Calculated properties

Calculations on an atomically thin sheet of SnBiSbTe4 with DFT (r2SCAN) yield a calculated E_gap of 0.90 eV.
Calculations on CaCu5-type NdPt5 with DFT (r2SCAN) (remark: doubtful: the cell isn't fully relaxed) yield a calculated E_gap of 0.00 eV.
With revPBE, we obtain for ordered Ga0.625Sc0.375N in P3m1, no. 156 (with the lattice vectors of Ga5Al3N8) a calculated E_gap of 2.93 eV.
With rev-vdW-DF2, we obtain for Ag8S in Immm, no. 71 a calculated E_gap of 0.00 eV.
Calculations on Sc4Al3N7 in R-3m, no. 166 (biaxially strained by +1% in the (0001) plane) with BLYP yield a calculated E_gap of 0.51 eV.
Calculations on Ag2AuSn in Fm-3m with DFT-PBE yield a calculated E_gap of 0.00 eV.
Calculations on an atomically thin sheet of AgP2BiSe6 (both in-plane lattice constants changed by -3%) with GLLB-SC yield a calculated E_gap of 2.81 eV.
With PBE+D3(BJ), we obtain for TaWSe3Te in P3m1, no. 156 a calculated E_gap of 0.00 eV.
Calculations on Li3Ag5O4 in C2/m, no. 12 (with the lattice vectors of In3Ag5O4) with hybrid DFT (HSE06) yield a calculated E_gap of 1.67 eV.
Calculations on orthorhombic germanium monosulfide with HSE06@PBE yield a calculated E_gap of 1.74 eV. Experiment gives it a band gap of 1.8 eV (orthorhombic).
With PW91, we obtain for ordered CdSnSe1.5S0.5 in I4/mmm, no. 139 (P = 1 GPa) a calculated E_gap of 0.00 eV.
Calculations on SD-Li2PNO2 (biaxially strained by +3% in the (010) plane) with DFT-PBEsol yield a calculated E_gap of 5.41 eV.
With HSEsol, we obtain for ordered WS0.75Se1.25 in P3m1, no. 156 (P3m1 configuration, 10% heteroatomic pairs) a calculated E_gap of 1.23 eV.
With DFT-PBE, we obtain for Cd3B2Pb3C2 in P-6m2, no. 187 (P = 12 GPa) a calculated E_gap of 0.00 eV.
With HSE06@PBE, we obtain for LiBiO3 (lithium bismuthate) in R-3c, no. 167 a calculated E_gap of 1.51 eV. Experiment gives LiBiO3 (Pccn) a band gap of 1.63 eV.
With DFT-PBE, we obtain for LaYPt4Pb4 in P4mm, no. 99 a calculated E_gap of 0.00 eV.